{"compound": "an In dangling bond (backed by two P and one O) near the interface of HfO2 on In-terminated InP(001)", "system": "0.9 Å into the InP from interface 2, the lower cation-terminated (001) face of InP against HfO2, total charge +1, reaction: In-H + H in a bond of the channel → bare In + H2", "method": "HSE06", "remark": "one path at one site in one model; the bonds that change differ from those named; the products have a lower arrangement; not checked against measurements", "FS energy vs. bare neutral DB, H2(g) and a hole at the InP VB edge [eV]": -1.47}